NiCo₂O₆ (Cmce)
functional: HSE06
calculated band gap: 2.15 eV

YP₃O₉ (P2₁/m)
functional: r2SCAN
r2SCAN gap without the coupling: 6.63 eV

Na₂LiGaP₂ (Cmce)
functional: r2SCAN
energy above hull: 0.0 meV/atom
cohesive energy: 2.90 eV/atom
density: 2.71 g/cm³

TiVCoAl (F4̄3m)
functional: r2SCAN
effective density of valence states at 300 K: 2.8e+19 per cm³
distance to the next valence band of its spin: 0.00 eV
distance to the valence top of the other spin: 0.39 eV

Ca₅GaAl₄Si₅ (P6̄m2)
functional: r2SCAN
wavelength (dip in reflectance): 700 nm
reflectance (dip in reflectance): 34 %

Ca₄In₅ (P6₃/mmc)
functional: r2SCAN
volume: 30.0 Å³/atom

ZnAlON (Pmc2₁)
functional: r2SCAN
nearest neighbours (Al–O): 1.82 Å
nearest neighbours (Al–N): 1.84 Å
nearest neighbours (Zn–N): 1.97 Å

RaZn2As2 (I4/mmm)
functional: r2SCAN shifted to the HSE06 gap
refractive index at long wavelengths: 3.31
electronic permittivity: 11.0
refractive index at 589 nm: 3.80
birefringence at long wavelengths: 0.093
birefringence at 589 nm: 0.140
onset of direct absorption at 1 per μm: 1.02 eV